- crystalline InAs (F-43m) containing 6.25 Sn_As impurities per hundred As sites (1.1×10²¹ cm⁻³), periodic array of neutral dopants, at the undoped r2SCAN+rVV10 lattice, no spin-orbit coupling: TASK on r2SCAN geometries (remark: not checked against measurements) energy shift of the top of the valence band on doping, with the cores of the host atoms lined up 0.337 eV, VBM spectral weight 79 %, VBM weight on Sn 16 %, host-core-aligned shift of the conduction band minimum (CBM) with doping 0.197 eV, unfolded weight at the conduction band edge Ec 95 %, tin character of the conduction band edge 2.5 %
- amorphous oxide with a metal composition of In:Ga:Zn = 2:1:3, O atom (bonded to 1 In, 1 Ga and 1 Zn; 2.97 Å from the defect) at an O vacancy holding one H (charge +1; as H on metal; the missing O was bonded to 2 In and 2 Zn; nearest metals Zn at 2.0 Å, In at 2.3 Å, In at 2.3 Å, Zn at 3.0 Å and Zn at 3.1 Å): LAK on r2SCAN geometries (remark: such values missed their lab check; a learned potential made the glass) nuclear quadrupole coupling constant C_Q of ¹⁷O 4.81 MHz
- amorphous oxide with a metal composition of In:Ga:Zn = 5:1:3, In atom (neighbours O at 2.07, 2.09, 2.14 and 2.24 Å; H at 1.80 Å; nearest metal Zn at 2.92 Å; 1.8 Å from the defect) at interstitial H (charge -1; as H on metal; nearest metals In at 1.8 Å, In at 1.9 Å, Zn at 2.8 Å, Ga at 2.9 Å and Zn at 3.2 Å): r2SCAN (remark: not checked against measurements; a learned potential made the glass; usually not the lowest form at this charge; without the cell's charged background, about 0.2 eV higher per unit of positive charge; with the core hole its sign may differ) In 1s XPS binding energy shift (initial-state approximation) referenced to the mean of all In sites in the defect-free film 0.04 eV, initial-state contribution to the In 1s binding energy shift, referenced to the same atom with no defect present -0.01 eV
- amorphous oxide with a metal composition of In:Ga:Zn = 4:1:1, O atom (neighbours Ga at 1.90 Å (which has 5 O), Zn at 2.05 Å (4 O), Zn at 2.06 Å (4 O), In at 2.16 Å (7 O)), defect-free, quenched sample 6: LAK ΔSCF on r2SCAN geometries (remark: not checked against measurements; a learned potential made the glass) O 1s binding energy relative to the average for oxygen in the defect-free film -0.06 eV
- self-trapped holes (a peroxide at charge +2) in amorphous InGaZnO4 of low density (5.53 g/cm³), on atoms within a few Å of an O site at the top of the valence band, originally bonded to Ga at 1.95 Å, Zn at 1.97 Å, Zn at 2.04 Å, Zn at 2.08 Å: HSE06 (remark: a learned potential made the glass; not checked against measurements, and a related check on crystals missed; a single hole may be bound too weakly; one site in one model; includes a lasting rearrangement of the glass; a lower form of another sort isn't counted) effective Hubbard correlation energy U of the defect -1.65 eV
- SiH3SiHSiH3 adsorbed on Si-terminated C54-TiSi2(111) precovered with 3.9 (Cp) per nm², 1.82 nm² cell: rev-vdW-DF2 (remark: this method missed its lab check on clean surfaces; the layer rearranges into a higher form than its reference, and a lower one may exist; the layer has a lower arrangement that the search missed; the clean surface's cell may differ in width) adsorption energy difference from the bare surface (positive if weaker) 1.42 eV
- monoclinic HfO2, P replacing O, threefold O site, charge +1, P relaxed off the site, like an interstitial beside a vacancy: HSE06 phosphorus–oxygen separation for the 4th closest O in the combined coordination environment of P and its unrelaxed site 3.19 Å, stretching constant k(P–O) for the 4th nearest O among atoms neighboring P or its starting site 0.7 eV/Å², phosphorus–hafnium separation for the 4th closest Hf in the combined coordination environment of P and its unrelaxed site 3.23 Å, stretching constant k(P–Hf) for the 4th nearest Hf among atoms neighboring P or its starting site 0.6 eV/Å²
- cubic Y2O3 [Ia-3], Fe on Y's site, charge +2, spin 3/2, on the Y site with 6 O at a mean 2.28 Å, about S6 symmetry, nucleus: O with 1 Fe at 1.94 Å and 3 Y at 2.39 to 2.42 Å, 1.94 Å from the atom with the most spin, mean of 6 alike: r2SCAN on HSE06 geometries (remark: in a test radical the isotropic part was over 25% off the all-electron value) ¹⁷O Fermi contact term -4.21 MHz, electron–nuclear dipolar coupling constant T for ¹⁷O (A∥ = A_iso + 2T) 5.23 MHz
- (101)-oriented α-cristobalite SiO2 with a single-silanol surface concentration of 4.9 × 10¹⁴ cm⁻², O atom (in C4H12NO3Si; bonded to 2 O; accepting an H bond from O) of the adsorbed product of the step O-SiH2(NEt2)* + O3 → O-SiH2(NEtCHMe-OOOH)* (earlier: SiH2(NEt2)2 binds at O-H and loses NEt2 as HNEt2), coverage 0.61 per nm²: r2SCAN ΔSCF on r2SCAN+rVV10 geometries (remark: not checked against measurements; the product may have lower forms) initial-state part of the O 1s shift (relative to O bonded to 2 O in gaseous O3) -4.21 eV
- gas-phase ligand-exchange reaction NbH2F3 + SiH4 → NbH3F2 + SiH3F: ωB97M-V//ωB97X-D3(BJ) Eckart tunnelling factor κ at 100 °C for the highest TS 1, Eckart tunnelling factor κ at 200 °C for the highest TS 1, Eckart tunnelling factor κ at 300 °C for the highest TS 1, Eckart tunnelling factor κ at 400 °C for the highest TS 1
- InN (P63mc) with Ge on 6.25% of the In sites (2.0×10²¹ cm⁻³), periodic array of neutral dopants, at the undoped r2SCAN lattice, no spin-orbit coupling: TASK on r2SCAN geometries (remark: the same calculation in HSE06 missed its lab check) Fermi energy measured from the top of the valence band 2.445 eV, optical band gap widening 2.133 eV, electron optical effective mass 0.528 mₑ, unscreened Drude plasma energy 2.29 eV
- GaN, Mn-Zn pair (Mn_Ga–Zn_Ga), charge +1, spin 1, about Cs symmetry, nucleus: Mn with 4 N at 1.75 to 1.83 Å, part of the defect and with the most spin: DD-PBE0 on HSE06 geometries integrated spin magnetization in the atom's Voronoi volume 2.072 electrons